LDA predicts that centrosymmetric orthorhombic HfO₂ (Pbcn) (+2% biaxial strain relative to the polar phase's (101) plane, lowest-energy orientation for this phase) (remark: not checked against measurements) has an energy relative to the polar Pca21 film of 104.2 meV per formula unit. r²SCAN gives vacancy-compensated Mg-doped ZrO₂ (monoclinic, P21/c) with 3.12% Mg on cation sites and 1.56% vacancies on O sites (polar-phase (001) in-plane lattice, ε_∥ = -2%, this phase in its lowest-energy epitaxial orientation, single quasirandom Zr₃₁MgO₆₃ supercell) (remark: not checked against measurements) an energy relative to the polar Pca21 film of -37.8 meV per formula unit. HSE06 on r2SCAN+rVV10 geometries gives Gd:Hf₀.₅Zr₀.₅O₂ in the antipolar Pbca phase, 6.25 cation% Gd, with compensating V_O on 1.56% of O sites (polar-phase (111) in-plane lattice, ε_∥ = +2%, this phase in its lowest-energy epitaxial orientation, single quasirandom Hf₁₅Zr₁₅Gd₂O₆₃ supercell) (remark: not checked against measurements) an energy relative to the polar Pca21 film of -2.6 meV per formula unit. r2SCAN+rVV10 gives polar orthorhombic (Pca21) HfO2 with Ba on 3.12% of the cation sites and compensating vacancies on 1.56% of the O sites (clamped to the polar phase's (111) plane at -2% biaxial strain, in its own lowest orientation, one quasi-random Hf31BaO63 cell) (remark: not checked against measurements) an energy relative to the polar Pca21 film of 0.0 meV per formula unit.